First-principles data

Q: What does HSE06 give for the (110) surface of Mn2FeAl3 in P4/mmm (6.0 Å film) (remark: doubtful: it includes the strain energy of another functional's geometry)?
A: The surface energy is 1.07 J/m².

Task: estimate the r2SCAN result for the (10-10) surface plane of Al2Rh in P-62m (12.3 Å film).
Answer: mean distance to the nearest neighbour 2.524 Å, distance between the film's outermost nuclei 10.78 Å and shortest distance between two atoms 2.448 Å

Q: What does PBEsol give for Ge substituting for Al in AlIn5N5As in P3m1 (1 in 4) (remark: doubtful: the moment doesn't fit the electron count, so bands are partly filled on this k-mesh)?
A: The net spin moment of the cell is 0.556 μB and the largest spin moment on one atom is 0.071 μB.

Q: What does EAM (force field) give for the (0001) surface of Au3Ag in P63/mmc (7.2 Å film)?
A: The surface energy is 0.95 J/m².

Q: What does PBEsol give for a thin (001)-oriented layer of PdSr2 (about 10 Å thick, with La for the outermost Sr)?
A: The work function is 2.53 eV.

Q: What does PBEsol give for the (100) surface plane of Al3Ag4 in Immm (4.6 Å film)?
A: The surface energy is 1.21 J/m².

Task: estimate the r2SCAN result for the (100) surface of Pd2CuAl in I4/mmm (12.0 Å film).
Answer: mean distance to the nearest neighbour 2.588 Å, distance between the film's outermost nuclei 10.08 Å and shortest distance between two atoms 2.561 Å

Task: estimate the HSE06 result for a thin (110)-oriented layer of magnesium acetylide (about 14 Å thick, with Si for the outermost C).
Answer: ionization potential 5.99 eV

Q: What does PET-OMat-S (machine-learned potential) give for In2Ir in Fm-3m?
A: The lowest optical phonon at the zone centre (negative if imaginary) is 128.4 cm⁻¹.

Q: What does r2SCAN give for Ni3Pd2Co3 in Pmmm?
A: The density of states within about 0.4 eV of the Fermi level is 0.909 states/eV per atom, the spin polarisation near the Fermi level is -70.45 % and the largest spin moment on one atom is 2.072 μB.

Task: estimate the PET-MAD-S 1.6 (machine-learned potential) result for AlTi4C2S in P-6m2 (remark: without LO-TO splitting).
Answer: highest zone-center phonon frequency 618 cm⁻¹

Task: estimate the PBEsol result for Zn2HgO3 in C2/m.
Answer: density 8.790 g/cm³, mean distance to the nearest neighbour 2.050 Å and mean distance from Zn to its 6 nearest neighbours 2.127 Å

Q: What does MACE-MPA-0 (machine-learned potential) give for CaSr2P2O8 in R-3m?
A: The volume is 12.9 Å³ per atom.

Q: What does HSE06 give for a neutral Cu interstitial in Na3TeH in Pm-3m (40-atom cell, from the pure elements) (remark: doubtful: it includes the strain energy of another functional's geometry)?
A: The formation energy is 3.12 eV.

Q: What does LDA give for the (110) surface plane of Al2RhNb in P4/mmm (6.2 Å film) (remark: doubtful: it includes the strain energy of another functional's geometry)?
A: The surface energy is 2.23 J/m².

Task: estimate the HISS result for the (100) surface plane of HgP2 in Pna21 (4.9 Å film).
Answer: electron affinity 3.27 eV